Computed values

formula & space group & method & remark & magnetic moment [μ_B/atom] \\
\hline
Pd2Ra & Fd-3m, No. 227 & DFT-PBE & - & 0.00 \\
PtRhLa2 & Pm-3m, No. 221 & DFT-r2SCAN & - & 0.00 \\
Ir3HfB4 & P63/m, No. 176 & DFT-r2SCAN & - & 0.00 \\
Ga2MgSe4 & P-42m, No. 111 & HSE06+D3 & - & 0.00 \\
Mn16Ba16O41 & C2/m, No. 12 & r²SCAN+U & the magnetic order is undecided & 0.85 \\
Bi2RbBr7 & P-1, No. 2 & r²SCAN+rVV10 & - & 0.00 \\
LiSr2Pt & Fm-3m & DFT-r2SCAN & - & 0.00 \\
Bi3LuO6 & R-3, No. 148 & DFT-r2SCAN & - & 0.00 \\
NiAs-type MgTe & P63/mmc & r²SCAN+rVV10 & - & 0.00 \\
AgYS2 & Pm, No. 6 & DFT-r2SCAN & - & 0.00 \\
Cs3Hg2F7 & I4/mmm & DFT-r2SCAN & - & 0.00 \\
BiThLaN & P4/nmm, No. 129 & DFT-r2SCAN & - & 0.00 \\
AgGeIO6 & P312, No. 149 & r²SCAN+rVV10 & - & 0.00 \\
PbRh2Th2 & C2/c, No. 15 & DFT-r2SCAN & - & 0.00 \\
Heusler ZnCo2Ge & - & DFT-r2SCAN & - & 0.00 \\
MnAlSi & Fdd2 & DFT-r2SCAN & - & 0.00 \\